1. Sr₄Bi₂O (space group I4mm), (100) face, 7.5-Å-thick slab: DFT (LDA) WF 2.54 eV
2. HfTaNb₂S₈ (space group C2/m), 2D form, 1 monolayer: MS0 WF 5.58 eV
3. TaRuRhGe (space group I-4m2), (100) surface, 6.0 Å film: DFT-r2SCAN WF 4.55 eV
4. RuPdGa₂ (space group P4/mmm), (110) face, 4.3-Å-thick slab: DFT-r2SCAN WF 4.80 eV
5. BaPtNiAl₅ (space group Imm2), (100) face, 10.3-Å-thick slab: DFT-HSE06 WF 3.73 eV
6. BaZnBiSb (space group I4/mmm), (100) surface, 9.1 Å film: HISS WF 3.72 eV
7. Mo2CSi (space group P-6m2), (11-20) surface, 4.4 Å film: DFT-r2SCAN WF 4.20 eV
8. niobium tetratelluride (NbTe₄) (space group P4/mcc), (100) face, 6.5-Å-thick slab: r2SCAN+SOC WF 4.67 eV
9. L10 VRh, (110) face, 3.8-Å-thick slab: HISS WF 4.56 eV
10. Hf₃S₂SeTe₃, neutral V_Se in a sheet, 36 atoms/cell: DFT-PBEsol (remark: doubtful) WF 4.45 eV
11. Sc₄ZrRh₅ (space group P4/mmm), (110) face, 4.5-Å-thick slab: DFT-r2SCAN WF 3.80 eV
12. Sc₃Pt₂In (space group P4/mmm), (101) face, 6.3-Å-thick slab: vdW-DF2 WF 4.21 eV
13. WRh3 (space group Pmmn), (100) surface, 8.6 Å film: HISS WF 5.17 eV
14. V4ZnGeC2 (space group P-6m2), (11-20) surface, 4.4 Å film: DFT (LDA) WF 4.01 eV
15. MgLa₂Y (space group P4mm), (110) face, 5.2-Å-thick slab: DFT-HSE06 WF 2.79 eV
16. Ag₂Al (space group C2/m), (100) face, 9.9-Å-thick slab: DFT-r2SCAN WF 4.31 eV
17. Au4In2Sb (space group R-3m), (10-11) surface, 6.2 Å film: DFT-PBEsol WF 4.43 eV
18. Ti5NbCo4 (space group P4/mmm), (110) surface, 6.3 Å film: DFT-PBEsol WF 4.17 eV
19. Ta₂S, vanadium incorporated on the tantalum sublattice (13-fold site) in a sheet, with 25% vanadium: DFT-PBEsol (remark: doubtful) WF 4.46 eV
20. Ca₅Pb₃ (space group P6₃/mcm), (101̄1) face, 7.8-Å-thick slab: DFT-PBEsol WF 3.13 eV
21. Sc₄RhPd₃ (space group P4/mmm), (110) face, 9.1-Å-thick slab: DFT (LDA) WF 3.41 eV
22. Ti₆In₂O (space group P3̄m1), (101̄0) face, 10.2-Å-thick slab: DFT-r2SCAN WF 4.20 eV
23. dihafnium nitride (Hf₂N) (space group P3̄m1), (101̄0) face, 13.9-Å-thick slab: DFT-PBEsol WF 3.50 eV
24. Pd₂AuIn₂, (100)-cut slab, with a thickness of about 11 Å, orientation given in the ordered crystal's own axes: DFT-PBEsol WF 4.32 eV
25. FeCo₂Pt (space group P4mm), (110) face, 7.4-Å-thick slab: MVS WF 4.73 eV
26. D019 Ti₃Sn, (101̄1) face, 10.3-Å-thick slab: HISS WF 3.45 eV
27. Ag₄Zn (space group C2/m), (110) face, 10.2-Å-thick slab: DFT-r2SCAN WF 4.06 eV
28. La₃Mn₂N₅ (space group Immm), (100) face, 3.6-Å-thick slab: PBEsol+SOC (remark: not the ground state) WF 1.92 eV
29. MgSc₂Pt₂ (space group P4/mbm), (100) face, 14.9-Å-thick slab: DFT (LDA) WF 3.75 eV
30. RhCu₈ (space group I4/mmm), (110) face, 21.5-Å-thick slab: r2SCAN+D3(BJ)-ATM WF 4.58 eV
31. V5Mn6Ge (space group Cmmm), (010) surface, 12.0 Å film: r2SCAN+rVV10 (remark: doubtful) WF 4.74 eV
32. ScIrGa (space group P-62m), (10-10) surface, 12.1 Å film: TASK WF 2.94 eV